NaCuC₂ (space group P4/mmm, no. 123)
functional: DFT (r2SCAN)
remark: doubtful
static permittivity: 6.5

GaPSSe₃ (space group P1, no. 1)
functional: DFT-PBEsol
static permittivity: 10.6

SnHfF₆ (space group Fm-3m, no. 225)
functional: DFT-PBEsol
static permittivity: 11.0

CaWO4 (space group P2/c), +1.6% biaxial strain in the (100) plane, other dimensions held
functional: DFT-PBEsol
static permittivity: 14.8
experimental value: unstrained CaWO4 (I41/a): static permittivity 10 (ceramic, microwave frequency, sintered 1150 C)

Zn₂Sn₃O₈ (space group C2/m, no. 12)
functional: DFT (r2SCAN)
static permittivity: 11.7

Fr₂CsScF₆ (space group I4/m, no. 87)
functional: DFT-PBEsol
static permittivity: 10.8

Ca₂Al₄SeS₇ (space group Pm, no. 6)
functional: DFT (r2SCAN)
static permittivity: 10.3

Ca₂HgSSe₂ (space group Cmc2₁, no. 36)
functional: DFT (r2SCAN)
static permittivity: 11.9

Al₂TeSe₄ (space group I4/m, no. 87)
functional: DFT-PBEsol
static permittivity: 16.9

ScAlPAs (space group P3m1)
functional: DFT (r2SCAN)
static permittivity: 11.7

ZnSnO₃ (space group R32, no. 155)
functional: DFT-PBEsol
remark: doubtful
static permittivity: 15.5

MgZn₅S₄Se₂ (space group P3m1, no. 156)
functional: DFT-PBEsol
static permittivity: 9.0